## polar orthorhombic (Pca21) Hf$_{0.5}$Zr$_{0.5}$O$_{2}$ with Ba on 3.12% of the cation sites and Ta on 6.25% of the cation sites, zero stress, one Zr$_{15}$Hf$_{14}$Ta$_{2}$BaO$_{64}$ special quasirandom structure (SQS)
DFT-LDA results
direction-averaged clamped-strain static permittivity: 24.1
static k value along the long a-axis at fixed strain: 21.4
clamped static relative permittivity along b: 27.0
static relative permittivity ε$_{r}$ along the polar c-axis at constant strain: 24.0

## tetragonal (P42/nmc) Hf0.75Zr0.25O2 with Gd on 12.5% of the cation sites and compensating vacancies on 3.12% of the O sites, stress-free, one quasi-random Hf21Zr7Gd4O62 cell
GGA-PBEsol results
remark: the same calculation in r2SCAN+rVV10 missed its lab check; the cell is held, and may deform if free; linear only in small fields; nearer to cubic than to tetragonal
direction-averaged clamped-strain static permittivity: 35.1
lowest principal static dielectric constant at constant strain: 31.8
intermediate principal static dielectric constant at constant strain: 33.5
ε$_{max}$^S (static, largest principal value): 40.1

## perovskite SrHfO3 with 6 Sn for Hf in 8 formula units, one quasi-random cell, stress-free, space group P-1, pseudocubic axes a ≤ b ≤ c, single domain at 0 K and fixed strain
GGA-PBEsol results
remark: the same calculation in r2SCAN+rVV10 missed its lab check
mean static relative permittivity: 19.2
zero-frequency relative permittivity along a: 19.8
static dielectric constant along b: 18.6
ε$_{c}$(0): 19.3

## Lu-doped, O-deficient tetragonal HfO$_{2}$ (P42/nmc) with Lu on 6.25% of cation sites and compensating vacancies on 1.56% of O sites, epitaxially strained to the (001) plane of the polar phase at +2% biaxial strain, in its own lowest-energy orientation, single Hf$_{30}$Lu$_{2}$O$_{63}$ SQS
r²SCAN+rVV10 results
remark: this method missed its lab check; the tetragonal cell is distorted, and is tetragonal only on average
direction-averaged clamped-strain static permittivity: 27.2
static ε$_{zz}$ at fixed strain, z along the film normal and the fourfold axis normal to z: 26.9
lowest principal static dielectric constant at constant strain: 17.0
intermediate principal static dielectric constant at constant strain: 26.7
ε$_{max}$^S (static, largest principal value): 37.9

## perovskite SrZrO3 with 2 N for O and 1 O vacancy in 8 formula units, lowest arrangement found, stress-free, space group P1, pseudocubic axes a ≤ b ≤ c, single domain at 0 K and fixed strain
r²SCAN+rVV10 with PBEsol's Born charges and ε∞ results
remark: this method missed its lab check; the cell is polar, so this may be a frozen ferroelectric's response
mean static relative permittivity: 32.9
zero-frequency relative permittivity along a: 33.1
static dielectric constant along b: 33.8
ε$_{c}$(0): 31.8

## HfO$_{2}$:Y (Pca2₁, Y on 6.25% of cation sites, 1.56% of O sites vacant for charge balance), dopants filling adjacent (010) cation planes in turn, fully relaxed Hf$_{30}$Y$_{2}$O$_{63}$ supercell
DFT-LDA results
direction-averaged clamped-strain static permittivity: 21.4
static k value along the long a-axis at fixed strain: 19.0
clamped static relative permittivity along b: 22.9
static relative permittivity ε$_{r}$ along the polar c-axis at constant strain: 22.3

## perovskite BaTiO3 with 1 La for Ba and 1 Ga for Ti in 8 formula units, one quasi-random cell, stress-free, space group R3m, pseudocubic axes a ≤ b ≤ c, single domain at 0 K and fixed strain
GGA-PBEsol results
remark: the same calculation in r2SCAN+rVV10 missed its lab check; the cell is polar, so this may be a frozen ferroelectric's response
mean static relative permittivity: 83.2
zero-frequency relative permittivity along a: 83.2
static dielectric constant along b: 83.2
ε$_{c}$(0): 83.2

## Zr-alloyed PbTiO$_{3}$ perovskite with 4 Zr on the Ti sublattice per 8 formula units, one quasi-random supercell, σ = 0, SG Cc, pseudocubic setting a ≤ b ≤ c, one domain, 0 K, clamped (constant strain)
DFT-LDA results
remark: the same calculation in r2SCAN+rVV10 missed its lab check; the cell is polar, so this may be a frozen ferroelectric's response
mean static relative permittivity: 97.2
zero-frequency relative permittivity along a: 124
static dielectric constant along b: 83.9
ε$_{c}$(0): 83.9

## monoclinic P21/c Hf$_{0.5}$Zr$_{0.5}$O$_{2}$ co-doped with Al (3.12%) and P (3.12%) on the cation sublattice, zero stress, one Hf$_{15}$Zr$_{15}$AlPO$_{64}$ special quasirandom structure (SQS)
r²SCAN results
direction-averaged clamped-strain static permittivity: 19.0
lowest principal static dielectric constant at constant strain: 15.8
intermediate principal static dielectric constant at constant strain: 19.6
ε$_{max}$^S (static, largest principal value): 21.5

## Bi/Sc co-doped CaTiO$_{3}$ perovskite (2 Bi replacing Ca and 2 Sc replacing Ti per 8 f.u.), single stress-free SQS, space group P1, pseudocubic axes a ≤ b ≤ c, single-domain response at 0 K and constant strain
GGA-PBEsol results
remark: the same calculation in r2SCAN+rVV10 missed its lab check; the perovskite cell's tilts and polarity may come from its cation order; the cell is polar, so this may be a frozen ferroelectric's response; r2SCAN+rVV10 overestimates undoped CaTiO3's permittivity
mean static relative permittivity: 77.9
zero-frequency relative permittivity along a: 68.9
static dielectric constant along b: 97.0
ε$_{c}$(0): 67.9

## perovskite BaTiO3 with 2 Sr for Ba and 2 Zr for Ti in 8 formula units, one quasi-random cell, stress-free, space group Cm, pseudocubic axes a ≤ b ≤ c, single domain at 0 K and fixed strain
DFT-LDA results
remark: the same calculation in r2SCAN+rVV10 missed its lab check; the cell is polar, so this may be a frozen ferroelectric's response; its symmetry isn't settled
mean static relative permittivity: 60.5
zero-frequency relative permittivity along a: 73.2
static dielectric constant along b: 73.2
ε$_{c}$(0): 35.2

## N-doped tetragonal (P42/nmc) Hf$_{0.5}$Zr$_{0.5}$O$_{2}$ with N on 3.12% of anion sites and charge-compensating O vacancies on 1.56% of O sites, epitaxially strained to the (111) plane of the polar phase at -2% biaxial strain, in its own lowest-energy orientation, single Hf$_{16}$Zr$_{16}$O$_{61}$N$_{2}$ SQS
r²SCAN+rVV10 results
remark: this method missed its lab check; the tetragonal cell is distorted, and is tetragonal only on average; linear only in small fields; functionals disagree widely
direction-averaged clamped-strain static permittivity: 38.2
out-of-plane static permittivity at fixed strain, fourfold axis about 55° from the film normal: 49.7
lowest principal static dielectric constant at constant strain: 19.3
intermediate principal static dielectric constant at constant strain: 34.6
ε$_{max}$^S (static, largest principal value): 60.6

## monoclinic (P21/c) Hf0.25Zr0.75O2 with Al on 6.25% of the cation sites and compensating vacancies on 1.56% of the O sites, stress-free, one quasi-random Zr23Hf7Al2O63 cell
r²SCAN+rVV10 results
direction-averaged clamped-strain static permittivity: 18.5
lowest principal static dielectric constant at constant strain: 15.6
intermediate principal static dielectric constant at constant strain: 19.0
ε$_{max}$^S (static, largest principal value): 20.9

## P21/c Hf$_{0.75}$Zr$_{0.25}$O$_{2}$ with 3.12% of the cations replaced by Si, zero stress, one Hf$_{23}$Zr$_{8}$SiO$_{64}$ special quasirandom structure (SQS)
r²SCAN+rVV10 results
direction-averaged clamped-strain static permittivity: 17.7
lowest principal static dielectric constant at constant strain: 14.9
intermediate principal static dielectric constant at constant strain: 18.1
ε$_{max}$^S (static, largest principal value): 20.2

## polar orthorhombic (Pca21) ZrO2 with Nd on 6.25% of the cation sites and compensating vacancies on 1.56% of the O sites, (001) film at 0% biaxial strain, one quasi-random Zr30Nd2O63 cell
GGA-PBEsol results
remark: not checked against measurements
direction-averaged clamped-strain static permittivity: 27.1
out-of-plane static dielectric constant at fixed strain: 29.6
average ion-clamped dielectric constant ε$_{∞}$: 5.45
static k value along the long a-axis at fixed strain: 22.9
clamped static relative permittivity along b: 28.9
static relative permittivity ε$_{r}$ along the polar c-axis at constant strain: 29.6

## tetragonal P42/nmc ZrO$_{2}$ with Ge and Ti substituting 6.25% and 6.25% of the cations, respectively, zero stress, one Zr$_{28}$Ge$_{2}$Ti$_{2}$O$_{64}$ special quasirandom structure (SQS)
HSE results
remark: the same calculation in r2SCAN+rVV10 missed its lab check; the tetragonal cell is distorted, and is tetragonal only on average
direction-averaged clamped-strain static permittivity: 39.0
lowest principal static dielectric constant at constant strain: 18.4
intermediate principal static dielectric constant at constant strain: 47.5
ε$_{max}$^S (static, largest principal value): 51.1

## polar orthorhombic (Pca21) Hf$_{0.5}$Zr$_{0.5}$O$_{2}$ with Zn on 6.25% of the cation sites and W on 6.25% of the cation sites, zero stress, one Hf$_{14}$Zr$_{14}$Zn$_{2}$W$_{2}$O$_{64}$ special quasirandom structure (SQS)
r²SCAN+rVV10 results
direction-averaged clamped-strain static permittivity: 24.3
static k value along the long a-axis at fixed strain: 21.0
clamped static relative permittivity along b: 26.4
static relative permittivity ε$_{r}$ along the polar c-axis at constant strain: 25.4

## polar orthorhombic (Pca21) HfO2 with Y on 3.12% of the cation sites and P on 3.12% of the cation sites, stress-free, one quasi-random Hf30YPO64 cell
HSE results
direction-averaged clamped-strain static permittivity: 21.5
static k value along the long a-axis at fixed strain: 18.5
clamped static relative permittivity along b: 22.6
static relative permittivity ε$_{r}$ along the polar c-axis at constant strain: 23.4

## tetragonal polymorph of HfO$_{2}$ (P42/nmc) with cerium replacing 12.5% of the host cations, epitaxially strained to the (001) plane of the polar phase at -2% biaxial strain, in its own lowest-energy orientation, single Hf$_{28}$Ce$_{4}$O$_{64}$ SQS
GGA-PBEsol results
remark: the same calculation in r2SCAN+rVV10 missed its lab check; the tetragonal cell is distorted, and is tetragonal only on average; the cell is held, and may deform if free
direction-averaged clamped-strain static permittivity: 30.8
out-of-plane static dielectric constant at fixed strain, with the fourfold axis along the film normal: 21.3
lowest principal static dielectric constant at constant strain: 21.3
intermediate principal static dielectric constant at constant strain: 34.4
ε$_{max}$^S (static, largest principal value): 36.7

## tetragonal P42/nmc ZrO$_{2}$ with Ca and Mo substituting 6.25% and 6.25% of the cations, respectively, zero stress, one Zr$_{28}$Ca$_{2}$Mo$_{2}$O$_{64}$ special quasirandom structure (SQS)
r²SCAN+rVV10 results
remark: this method missed its lab check
direction-averaged clamped-strain static permittivity: 37.1
lowest principal static dielectric constant at constant strain: 22.8
intermediate principal static dielectric constant at constant strain: 42.3
ε$_{max}$^S (static, largest principal value): 46.2

## P21/c Hf$_{0.25}$Zr$_{0.75}$O$_{2}$ with 6.25% of the cations replaced by Ti, zero stress, one Zr$_{23}$Hf$_{7}$Ti$_{2}$O$_{64}$ special quasirandom structure (SQS)
GGA-PBEsol results
direction-averaged clamped-strain static permittivity: 21.2
lowest principal static dielectric constant at constant strain: 17.0
intermediate principal static dielectric constant at constant strain: 22.1
ε$_{max}$^S (static, largest principal value): 24.6

## perovskite (SrZrO$_{3}$)_8 cell with 1 O missing and Ca occupying 1 of the Zr positions, most stable configuration found, fully relaxed, P1 symmetry, pseudocubic a ≤ b ≤ c, clamped single-domain values at 0 K
GGA-PBEsol results
remark: the same calculation in r2SCAN+rVV10 missed its lab check; a very soft mode makes the permittivity uncertain along one axis; the cell is polar, so this may be a frozen ferroelectric's response
mean static relative permittivity: 39.6
zero-frequency relative permittivity along a: 45.2
static dielectric constant along b: 40.3
ε$_{c}$(0): 33.2

## 2-formula-unit Ruddlesden–Popper Sr$_{5}$Ti$_{4}$O$_{13}$ cell with 2 Al replacing Ti and 1 vacant O site, lowest-energy ordering found, stress-free, C2 symmetry, axes from the undistorted Ruddlesden-Popper structure (a ≤ b), single-domain clamped crystal at 0 K
r²SCAN+rVV10 with PBEsol's Born charges and ε∞ results
remark: this method missed its lab check; the cell is polar, so this may be a frozen ferroelectric's response
mean static relative permittivity: 69.6
zero-frequency relative permittivity along a: 88.8
static dielectric constant along b: 89.5
ε$_{c}$(0): 30.5

## Ho-substituted m-phase HfO$_{2}$ (P21/c) with a Ho cation fraction of 6.25% and a compensating O-vacancy fraction of 1.56%, zero stress, one Hf$_{30}$Ho$_{2}$O$_{63}$ special quasirandom structure (SQS)
DFT-LDA results
direction-averaged clamped-strain static permittivity: 17.1
lowest principal static dielectric constant at constant strain: 14.3
intermediate principal static dielectric constant at constant strain: 17.6
ε$_{max}$^S (static, largest principal value): 19.3

## RP-phase Sr$_{5}$Ti$_{4}$O$_{13}$ co-doped with 2 La at the Sr site and 2 Al at the Ti site per 2 f.u., lowest-energy configuration located, stress-free, space-group symmetry P-1, ideal Ruddlesden-Popper axes with a ≤ b, clamped single domain at 0 K
r²SCAN+rVV10 with PBEsol's Born charges and ε∞ results
remark: this method missed its lab check; its symmetry isn't settled
mean static relative permittivity: 52.9
zero-frequency relative permittivity along a: 65.0
static dielectric constant along b: 65.1
ε$_{c}$(0): 28.6

## Ho-doped, O-deficient tetragonal ZrO$_{2}$ (P42/nmc) with Ho on 18.8% of cation sites and compensating vacancies on 4.69% of O sites, zero stress, one Zr$_{26}$Ho$_{6}$O$_{61}$ special quasirandom structure (SQS)
r²SCAN results
remark: the same calculation in r2SCAN+rVV10 missed its lab check; the tetragonal cell is distorted, and is tetragonal only on average; nearer to cubic than to tetragonal
direction-averaged clamped-strain static permittivity: 33.0
lowest principal static dielectric constant at constant strain: 29.7
intermediate principal static dielectric constant at constant strain: 32.5
ε$_{max}$^S (static, largest principal value): 36.7

## layer-doped t-HfO$_{2}$ (P42/nmc, La cation fraction 12.5%, adjacent cation planes parallel to the polar phase's ac plane filled in succession, charge compensated by vacancies on 3.12% of the O sublattice), fully relaxed Hf$_{28}$La$_{4}$O$_{62}$ supercell
GGA-PBEsol results
remark: the same calculation in r2SCAN+rVV10 missed its lab check; the tetragonal cell is distorted, and is tetragonal only on average
direction-averaged clamped-strain static permittivity: 30.8
lowest principal static dielectric constant at constant strain: 28.7
intermediate principal static dielectric constant at constant strain: 30.2
ε$_{max}$^S (static, largest principal value): 33.4

## tetragonal (P42/nmc) ZrO2 with La on 6.25% of the cation sites, Sc on 6.25% of the cation sites and compensating vacancies on 3.12% of the O sites, stress-free, one quasi-random Zr28La2Sc2O62 cell
HSE results
remark: the same calculation in r2SCAN+rVV10 missed its lab check; the tetragonal cell is distorted, and is tetragonal only on average; the cell is held, and may deform if free; functionals disagree widely
direction-averaged clamped-strain static permittivity: 32.4
lowest principal static dielectric constant at constant strain: 24.0
intermediate principal static dielectric constant at constant strain: 32.9
ε$_{max}$^S (static, largest principal value): 40.1

## (Zn, Ta) co-doped rutile TiO$_{2}$ with 4 Zn and 8 Ta on Ti sites in 12 formula units, lowest-energy arrangement found, stress-free relaxation, SG P42/mnm, a ≤ b per the ideal rutile cell, single domain at 0 K with strain fixed
r²SCAN+rVV10 with PBEsol's Born charges and ε∞ results
remark: this method missed its lab check; its force constants are noisier than usual; undoped rutile TiO2 comes out much too soft
mean static relative permittivity: 36.9
zero-frequency relative permittivity along a: 38.3
static dielectric constant along b: 38.3
ε$_{c}$(0): 34.1

## monoclinic P21/c Hf$_{0.5}$Zr$_{0.5}$O$_{2}$ co-doped with Y (6.25%) and W (3.12%) on the cation sublattice, zero stress, one Zr$_{15}$Hf$_{14}$Y$_{2}$WO$_{64}$ special quasirandom structure (SQS)
DFT-LDA results
direction-averaged clamped-strain static permittivity: 19.0
lowest principal static dielectric constant at constant strain: 15.3
intermediate principal static dielectric constant at constant strain: 19.8
ε$_{max}$^S (static, largest principal value): 21.9

## Mg-doped polar orthorhombic HfO$_{2}$ (Pca2₁) with Mg on 6.25% of cation sites and charge-compensating vacancies on 3.12% of O sites, (111) film, in-plane biaxial strain -2%, a single quasi-random Hf$_{30}$Mg$_{2}$O$_{62}$ configuration
r²SCAN+rVV10 results
remark: not checked against measurements
direction-averaged clamped-strain static permittivity: 20.1
out-of-plane static dielectric constant at fixed strain: 21.9
average ion-clamped dielectric constant ε$_{∞}$: 4.60
static k value along the long a-axis at fixed strain: 17.5
clamped static relative permittivity along b: 20.3
static relative permittivity ε$_{r}$ along the polar c-axis at constant strain: 22.5

## perovskite (CaTiO$_{3}$)_8 cell with 1 O missing and Na occupying 2 of the Ca positions, most stable configuration found, fully relaxed, P1 symmetry, pseudocubic a ≤ b ≤ c, clamped single-domain values at 0 K
r²SCAN+rVV10 with PBEsol's Born charges and ε∞ results
remark: this method missed its lab check; the perovskite cell's tilts and polarity may come from its cation order; the cell is polar, so this may be a frozen ferroelectric's response; its force constants are noisier than usual; r2SCAN+rVV10 overestimates undoped CaTiO3's permittivity
mean static relative permittivity: 96.3
zero-frequency relative permittivity along a: 88.1
static dielectric constant along b: 60.4
ε$_{c}$(0): 140